First-principles data

compound  space group  case  functional  remark  self-trapping energy [eV]  level position above the VBM [eV]  structural distortion energy ΔE<sub>dist</sub> [eV]  barrier height for site-to-site hopping [eV]
monoclinic ordered In<sub>0.5</sub>Ga<sub>1.5</sub>O<sub>3</sub>  Cm, no. 8  self-trapped hole polaron  r2SCAN  The perfect crystal gains by a distortion that a defect or a carrier set off in another calculation, so it is probably unstable at 0 K, and these numbers are for the undistorted form  0.82  2.04  1.22  0.37